1. Sr2ZnBi2 (space group #57): r2SCAN+rVV10 shear modulus μ 23.1 GPa, Young's modulus of elasticity 56.6 GPa, negative ratio of transverse to axial strain 0.23, D_calc 6.55 g cm⁻³, modulus of hydrostatic compression 34.3 GPa, universal anisotropy 0.04